## LuRhSn in P31m, neutral point defect Lu_Rh (next to 6 Lu and 3 Sn), 27-atom cell
HSEsol results
mean density of states in a window of roughly ±0.4 eV centred on EF: 0.374 states/eV per atom